1. Mg2VO3 (space group #164): r²SCAN+U energy of a vacancy of O in a face 5.97 eV
2. iron tetrapolyvanadate (space group #14): r²SCAN+U energy of a vacancy of O in a face 2.33 eV
3. Ti2Sn3O10 (space group #35): DFT-r2SCAN energy of a vacancy of O in a face 1.94 eV
4. Mg4V2O9 (space group #165): r²SCAN+U energy of a vacancy of O in a face 3.57 eV
5. PbGa4O7 (space group #15), element: O, face: (1 1 0): DFT-r2SCAN energy of a vacancy of O in a face 3.11 eV
6. DyVO3 (space group Pnma): DFT-r2SCAN energy of a vacancy of O in a face 5.26 eV
7. In3VO6 (space group #148): r²SCAN+U energy of a vacancy of O in a face 3.13 eV
8. Ba3Mo2O8 (space group #5): r²SCAN+U energy of a vacancy of O in a face 4.16 eV
9. Ba3V4O13 (space group #15): DFT-r2SCAN energy of a vacancy of O in a face 4.35 eV
10. TiV2O5 (space group C2/c), element: O, face: (1 0 -1): r²SCAN+U energy of a vacancy of O in a face 4.33 eV
11. chromium metaphosphate (space group #14): r²SCAN+U energy of a vacancy of O in a face 3.38 eV
12. molybdenum trioxide (space group #40), element: O: r²SCAN+U energy of a vacancy of O in a face 2.56 eV
13. Ba2ZnO3 (space group C2/c): DFT-r2SCAN energy of a vacancy of O in a face 4.22 eV
14. O'3-NaNiO2 (space group C2/m): r²SCAN+U energy of a vacancy of O in a face 2.56 eV
15. YMnW2O8 (space group #2): r²SCAN+U energy of a vacancy of O in a face 5.17 eV
16. BiZnVO5 (space group #14): r²SCAN+U energy of a vacancy of O in a face 3.98 eV
17. GdFeO3-type YVO3: r²SCAN+U energy of a vacancy of O in a face 5.16 eV
18. Ba4In6O13 (space group #45): DFT-r2SCAN energy of a vacancy of O in a face 2.23 eV
19. NiAsO3 (space group P-31m), element: O: r²SCAN+U energy of a vacancy of O in a face 1.08 eV
20. Ca2Mo3O8 (space group #2): r²SCAN+U energy of a vacancy of O in a face 4.60 eV
21. MgVO3 (space group #2), element: O, face: (1 0 -1): r²SCAN+U energy of a vacancy of O in a face 3.88 eV
22. strontium molybdate(IV) (space group #12): r²SCAN+U energy of a vacancy of O in a face 4.47 eV
23. Li2NiSnO4 (space group #10): r²SCAN+U energy of a vacancy of O in a face 3.04 eV
24. MgFeSiO4 (space group Pnma): r²SCAN+U energy of a vacancy of O in a face 5.57 eV
25. olivine-type cadmium orthogermanate (space group #62): DFT-r2SCAN energy of a vacancy of O in a face 2.83 eV
26. Ti8O13 (space group #148): DFT-r2SCAN energy of a vacancy of O in a face 5.10 eV
27. alpha-hafnium tungstate: DFT-r2SCAN energy of a vacancy of O in a face 4.55 eV
28. BaV3O8 (space group #11): r²SCAN+U energy of a vacancy of O in a face 2.76 eV
29. Ti2SnO6 (space group #162): DFT-r2SCAN energy of a vacancy of O in a face 2.78 eV
30. BaV10O17 (space group #15): r²SCAN+U energy of a vacancy of O in a face 4.14 eV
31. manganese selenite (space group #14): r²SCAN+U energy of a vacancy of O in a face 2.62 eV
32. CaVO2 (space group #166): r²SCAN+U energy of a vacancy of O in a face 6.12 eV